monoclinic La6As3P2O [C2/m]; r2SCAN+rVV10; CIE 1976 lightness: 62; a* value: 3; colour coordinate b*: 1; colour coordinate C* (CIELAB): 3
ZrAl3-type MnPd3; r²SCAN; 3d-projected local density of states at the Fermi level per eV per manganese atom: 0.17; 4d-projected local density of states at the Fermi level per eV per palladium atom: 0.82